crystal & symmetry & system & method & remark & ΔEf [eV atom⁻¹] \\
\hline
Al₄GaInSb₄P₂ & Cm & - & HSE & - & -0.31 \\
Pt₁₀NiPd intermetallic & P2/m & - & optB86b-vdW & doubtful: it includes the strain energy of another functional's geometry & 0.02 \\
tungsten aluminum oxide (WAlO₄) & Imm2 & - & N12 & doubtful: it includes the strain energy of another functional's geometry & -2.34 \\
Sr₂AlTaO₆ (strontium aluminum tantalate) & P4/mmm & initially P4/mmm, polymorph 1 & RPA@r2SCAN & - & -3.35 \\
BaSr4La4 & I4/mmm & - & WC & doubtful: it includes the strain energy of another functional's geometry & 0.13 \\
Mg₂GaAl₂ intermetallic & P2/m & - & TM & doubtful: it includes the strain energy of another functional's geometry & -0.01 \\
Cu₃GeO₄ & I4̄2m & - & r²SCAN & - & -0.93 \\
Ni₂Cu₃In₅ intermetallic & P3m1 & - & PET-OMat-S (machine-learned potential) & - & 0.15 \\
tantalum titanium nitride (TaTi₇N₄) & P3m1 & - & LDA & doubtful: it includes the strain energy of another functional's geometry & -1.51 \\
MgGeTe₂ & P4/mmm & - & GGA-PBEsol & - & -0.46 \\
chromium manganese selenide (CrMnSe₄) & C2/m & - & r²SCAN & doubtful: it includes the strain energy of another functional's geometry & -0.68 \\
Cu₂GeS₂Te & Imm2 & - & SG4 & - & -0.21 \\
AlB5N3P3 & Cm & - & PET-OMAD-S (machine-learned potential) & - & -0.41 \\
Cd₂Pb₃Se₂Te₃ & Immm & - & GGA-PBEsol & - & -0.37 \\
Hf₈Pt intermetallic & I4/mmm & - & GGA-PBEsol & - & -0.14 \\
magnesium nickel oxide (MgNi₂O₅) & Cmcm & ferromagnetic & GGA-PBEsol & doubtful & -1.03 \\